1. C₁₆H₁₂ClFO₂S (space group P-1, #2): r2SCAN+rVV10 ΔE_f -0.16 eV per atom
2. SrCaAgZn (space group F-43m, #216): r2SCAN ΔE_f -0.20 eV per atom
3. NaPuCl₄ (space group P4/mmm, #123): r2SCAN+rVV10 ΔE_f -2.35 eV per atom
4. Rb₃RuO₃ (space group Cmcm, #63): r2SCAN ΔE_f -1.32 eV per atom
5. Ba₃P₂Se₈ (space group P-3m1, #164): r2SCAN+rVV10 ΔE_f -1.28 eV per atom
6. CoNi2 (space group Pnma): r2SCAN ΔE_f -0.01 eV per atom
7. C9H15N3O6S (space group P-1): r2SCAN+rVV10 ΔE_f -0.53 eV per atom
8. Cs5Rb3Cl8 (space group R-3m): r2SCAN+rVV10 ΔE_f -2.29 eV per atom
9. Hf₂CuIn (space group I4/mmm, #139): r2SCAN ΔE_f -0.20 eV per atom
10. C₉H₁₂ClN (space group P-1, #2): r2SCAN+rVV10 ΔE_f -0.10 eV per atom
11. Ba₂Ni₃Al₉ (space group C2/c, #15): r2SCAN ΔE_f -0.28 eV per atom
12. MnPdAuAl (space group F-43m, #216): r2SCAN ΔE_f -0.55 eV per atom
13. Ni₃Ir (space group Imm2, #44): r2SCAN ΔE_f 0.04 eV per atom
14. BaNiRuAs2 (space group I-4m2): r2SCAN ΔE_f -0.74 eV per atom
15. C₈H₈O₆Zn (space group C2/c, #15): r2SCAN+rVV10 ΔE_f -0.68 eV per atom
16. MnFe2InC (space group C2/m): r2SCAN ΔE_f 0.03 eV per atom
17. Al₂GeS₄ (space group C2/m, #12): r2SCAN ΔE_f -0.88 eV per atom
18. Sr₅YS₆ (space group C2/m, #12): r2SCAN+rVV10 ΔE_f -2.43 eV per atom
19. (C₆H₄O₂)(C₆I₂F₄) (space group P-1, #2): r2SCAN+rVV10 ΔE_f -0.34 eV per atom
20. Sc₄ON₃ (space group Pm-3m, #221): r2SCAN ΔE_f -2.50 eV per atom
21. C₄H₈Cl₄NOP (space group P2₁/c, #14): r2SCAN+rVV10 ΔE_f -0.47 eV per atom
22. Tl₂CePuSe₄ (space group P2/m, #10): r2SCAN+rVV10 ΔE_f -1.49 eV per atom
23. Rb₂Mg₃NpF₁₂ (space group R-3m, #166): r2SCAN ΔE_f -3.68 eV per atom
24. Ba₃AuIn₃Ge₂ (space group P-62m, #189): r2SCAN ΔE_f -0.60 eV per atom